crystal; space group; system; theory; surface energy γ [J/m^2]
Ba2CrO3F; P4/nmm, tetragonal; (100) facet, 3.9 Å film; hybrid DFT (HSE06); 0.7
Ag2In2GeO6; C2/m, monoclinic; (110) facet, 9.4 Å film; DFT-PBEsol; 1.0
CaCu2S2; P-3m1, trigonal; (11-20) facet, 15.4 Å film; DFT-PBEsol; 0.7
MgNb2Ir3; P4/mmm, tetragonal; (110) facet, 8.3 Å film; DFT (r2SCAN); 2.4